Simulation summary

CrVTe4 (P2/m, monoclinic), +3.6% shear strain between [010] and [001] by rev-vdW-DF2 → density of states within about 0.2 eV of the Fermi level 0.732 states/eV per atom, spin polarisation near the Fermi level 67.54 %, largest spin moment on one atom 2.678 μB, energy relative to the unstrained cell 2.582 meV/atom, shear stress 0.872 GPa
rutile SnO2 by LDA → computed band gap 0.6 eV; vs measured: band gap 3.6 eV (bulk)
Y4Ti3SnO14 (R-3m) by PBEsol → volume 12 Å³ per atom
TlAlSb2 (P-4m2, tetragonal), +1.5% shear strain between [100] and [001] by PET-OMAD-S (machine-learned potential) → lowest optical phonon at the zone centre (negative if imaginary) 38.17 cm⁻¹